Calculated properties

GGA-PBEsol gives a (100)-oriented orthorhombic Zn5S2Se2Te surface [Imm2, no. 44] (4.0 Å film) a calculated energy gap of 1.84 eV.

In experiments on bulk BAs (cubic, F-43m), the band gap is 1.81 eV. r²SCAN predicts that a sheet of BAs [P-6m2] (3 layers) has a calculated energy gap of 0.85 eV.

As measured, BaSnO3 (Pm-3m) has a band gap of 3.1 eV (perovskite). HSE06@PBE predicts that cubic barium stannate [Pm-3m, no. 221] has a calculated energy gap of 2.16 eV.

Experiment gives WTe2 (1T', 6-layer polytype) a band gap of 0.06 eV (quantum spin Hall monolayer on bilayer graphene/6H-SiC, ARPES). LDA predicts that a nanosheet of 2H-tungsten ditelluride [P63/mmc, no. 194] (3 layers) has a calculated energy gap of 0.93 eV.